Calculated properties

According to r²SCAN, MgMn2B2 (space group I4/mmm) (remark: doubtful: it relaxed to a cell whose proportions differ from the given one's by over 8%) has a lowest ω_opt(Γ) (< 0 if imaginary) of 233.3 cm-1.
At the GGA-PBEsol level, tetragonal OsPt6Ni (space group P4/mmm) shows a lowest ω_opt(Γ) (< 0 if imaginary) of 89.25 cm-1.
At the PET-OMat-S (machine-learned potential) level, Mg3LiHg2 (space group P4/mmm) shows a lowest ω_opt(Γ) (< 0 if imaginary) of 39.53 cm-1.
At the MACE-MPA-0 (machine-learned potential) level, monoclinic Zn5HgO6 (space group C2/m) shows a lowest ω_opt(Γ) (< 0 if imaginary) of -56.10 cm-1.
According to PET-OMAD-S (machine-learned potential), monoclinic SnGe4C (space group Cm) has a lowest ω_opt(Γ) (< 0 if imaginary) of 62.07 cm-1.
At the SevenNet-l3i5 (machine-learned potential) level, tetragonal Y2CoCu (space group P4/mmm) (remark: not the ground state) shows a lowest ω_opt(Γ) (< 0 if imaginary) of 67.19 cm-1.
At the PET-MAD-S 1.6 (machine-learned potential) level, monoclinic VZr5C6 (space group C2/m) shows a lowest ω_opt(Γ) (< 0 if imaginary) of 126.7 cm-1.
According to GGA-PBEsol, orthorhombic K4Mg2SnSi (space group Amm2) has a lowest ω_opt(Γ) (< 0 if imaginary) of 61.60 cm-1.
At the PET-OMat-S (machine-learned potential) level, rhombohedral Hg7S5SeTe (space group R3m) shows a lowest ω_opt(Γ) (< 0 if imaginary) of 13.50 cm-1.
According to MACE-MPA-0 (machine-learned potential), tetragonal Mn3FeCo2 (space group P4/mmm) has a lowest ω_opt(Γ) (< 0 if imaginary) of 138.5 cm-1.
At the PET-OMAD-S+D3(BJ) (machine-learned potential) level, monoclinic CF4 (space group C2/c) (at 2 GPa) shows a lowest ω_opt(Γ) (< 0 if imaginary) of 51.60 cm-1.
At the MACE-MPA-0 (machine-learned potential) level, tetragonal Ti2Co3Al (space group P4/mmm) shows a lowest ω_opt(Γ) (< 0 if imaginary) of 126.5 cm-1.